DFT results

NaAg2TcBr8 (P2/m); r2SCAN+rVV10; Tc-site Vzz: 3.05 ×10²¹ V/m²; ηQ(Tc): 0.37; magnitude of the Tc quadrupole coupling constant: 9.50 MHz; highest-frequency Tc NQR line: 1.57 MHz
RbTlHg2F8 (P2/m); r²SCAN; Rb-site Vzz: -1.31 ×10²¹ V/m²; ηQ(Rb): 0.91; magnitude of the Rb quadrupole coupling constant: 4.21 MHz; highest-frequency Rb NQR line: 2.38 MHz; Tl-site Vzz: 47.2 ×10²¹ V/m²; ηQ(Tl): 0.48
CrFeP2 (Pmc21); r²SCAN; Cr-site Vzz: 5.00 ×10²¹ V/m²; ηQ(Cr): 0.47; magnitude of the Cr quadrupole coupling constant: 18.1 MHz; highest-frequency Cr NQR line: 9.40 MHz; Fe-site Vzz: -4.87 ×10²¹ V/m²; ηQ(Fe): 0.72
Pd2AgAu (Imma); r²SCAN; Ag-site Vzz: 2.66 ×10²¹ V/m²; ηQ(Ag): 0.14
Hf2TiNi3PdAs4 (Pm); r²SCAN; Ti-site Vzz: -2.35 ×10²¹ V/m²; ηQ(Ti): 0.64; magnitude of the Ti quadrupole coupling constant: 14.0 MHz; highest-frequency Ti NQR line: 2.88 MHz
Sc2Pd6B (P4/mmm); r²SCAN; Sc-site Vzz: 0.54 ×10²¹ V/m²; ηQ(Sc): 0.00; magnitude of the Sc quadrupole coupling constant: 2.85 MHz; highest-frequency Sc NQR line: 0.610 MHz; B-site Vzz: -0.01 ×10²¹ V/m²
Co2CuSnGe (Pmma); r²SCAN; Cu-site Vzz: 5.36 ×10²¹ V/m²; ηQ(Cu): 0.14; magnitude of the Cu quadrupole coupling constant: 28.5 MHz; highest-frequency Cu NQR line: 14.3 MHz; Sn-site Vzz: -18.6 ×10²¹ V/m²; ηQ(Sn): 0.38
Ca2In8Bi (P4/mmm); r²SCAN; Ca-site Vzz: 0.50 ×10²¹ V/m²; ηQ(Ca): 0.00; magnitude of the Ca quadrupole coupling constant: 0.496 MHz; highest-frequency Ca NQR line: 0.106 MHz; Bi-site Vzz: 34.6 ×10²¹ V/m²; ηQ(Bi): 0.00
SrMg2Al9 (R-3m); r²SCAN; Sr-site Vzz: 1.86 ×10²¹ V/m²; ηQ(Sr): 0.00; magnitude of the Sr quadrupole coupling constant: 13.7 MHz; highest-frequency Sr NQR line: 2.29 MHz; Mg-site Vzz: -0.05 ×10²¹ V/m²; ηQ(Mg): 0.00
La2SnO2S3 (Pnma); r²SCAN; O-site Vzz: 0.41 ×10²¹ V/m²; ηQ(O): 0.18; magnitude of the O quadrupole coupling constant: 0.255 MHz; highest-frequency O NQR line: 0.076 MHz
CaAgBi2 (P4/mmm); r2SCAN+rVV10; Bi-site Vzz: 68.2 ×10²¹ V/m²; ηQ(Bi): 0.53; magnitude of the Bi quadrupole coupling constant: 696 MHz; highest-frequency Bi NQR line: 113 MHz
Ba2Au3Sn (Imm2); r²SCAN; Sn-site Vzz: -7.06 ×10²¹ V/m²; ηQ(Sn): 0.58
Rb2ZnCrS4 (Fddd); r2SCAN+rVV10; Rb-site Vzz: 3.87 ×10²¹ V/m²; ηQ(Rb): 0.47; magnitude of the Rb quadrupole coupling constant: 12.5 MHz; highest-frequency Rb NQR line: 6.47 MHz; Zn-site Vzz: -2.62 ×10²¹ V/m²; ηQ(Zn): 0.31
Ba2IrPdIn4 (Amm2); r²SCAN; Pd-site Vzz: 8.80 ×10²¹ V/m²; ηQ(Pd): 0.02; magnitude of the Pd quadrupole coupling constant: 140 MHz; highest-frequency Pd NQR line: 42.1 MHz
high-temperature LiTa3O8 (Pmma); r²SCAN; Li-site Vzz: 0.16 ×10²¹ V/m²; ηQ(Li): 0.92; magnitude of the Li quadrupole coupling constant: 0.155 MHz; highest-frequency Li NQR line: 0.088 MHz
C11H11ClN4O2 (Cc); r2SCAN+rVV10; Cl-site Vzz: 34.1 ×10²¹ V/m²; ηQ(Cl): 0.13; magnitude of the Cl quadrupole coupling constant: 67.4 MHz; highest-frequency Cl NQR line: 33.8 MHz
ordered TlCuSe0.5S1.5 (C2); r²SCAN; Se-site Vzz: -20.5 ×10²¹ V/m²; ηQ(Se): 0.34
La2Sc2Ge2C (I4/mmm); r²SCAN; La-site Vzz: -8.18 ×10²¹ V/m²; ηQ(La): 0.00; magnitude of the La quadrupole coupling constant: 40.8 MHz; highest-frequency La NQR line: 8.74 MHz; Sc-site Vzz: -10.5 ×10²¹ V/m²; ηQ(Sc): 0.00
CaNiP4O12 (C2/c); r2SCAN+U; Ca-site Vzz: 1.89 ×10²¹ V/m²; ηQ(Ca): 0.90; magnitude of the Ca quadrupole coupling constant: 1.86 MHz; highest-frequency Ca NQR line: 0.365 MHz; Ni-site Vzz: -1.55 ×10²¹ V/m²; ηQ(Ni): 0.23
CsK3Tl2Cl6 (C2/m); r2SCAN+rVV10; Cs-site Vzz: -3.88 ×10²¹ V/m²; ηQ(Cs): 0.87; magnitude of the Cs quadrupole coupling constant: 0.322 MHz; highest-frequency Cs NQR line: 0.063 MHz; Tl-site Vzz: -2.18 ×10²¹ V/m²; ηQ(Tl): 0.18
Hf4C2BiP (P-6m2); r²SCAN; C-site Vzz: 0.21 ×10²¹ V/m²; ηQ(C): 0.00; Bi-site Vzz: -50.4 ×10²¹ V/m²; ηQ(Bi): 0.00; magnitude of the Bi quadrupole coupling constant: 514 MHz; highest-frequency Bi NQR line: 85.7 MHz
CaAg2Au4Ga (R-3m); r²SCAN; Ga-site Vzz: -5.51 ×10²¹ V/m²; ηQ(Ga): 0.00; magnitude of the Ga quadrupole coupling constant: 22.8 MHz; highest-frequency Ga NQR line: 11.4 MHz
La2RuRh3Sb4 (P-4m2); r²SCAN; La-site Vzz: 2.15 ×10²¹ V/m²; ηQ(La): 0.46; magnitude of the La quadrupole coupling constant: 10.7 MHz; highest-frequency La NQR line: 2.24 MHz; Ru-site Vzz: -6.74 ×10²¹ V/m²; ηQ(Ru): 0.00
Cs2SiB4S9 (C2); r2SCAN+rVV10; Si-site Vzz: -1.30 ×10²¹ V/m²; ηQ(Si): 0.53